Calculated properties

* SiH(NMe2)3 adsorbed on Ge(100)-(2×1), with one H on each dimer atom, 0.78 intact molecules per nm²: r2SCAN+rVV10 minimum nonbonded H(ads)···Ge(surf) distance 2.96 angstrom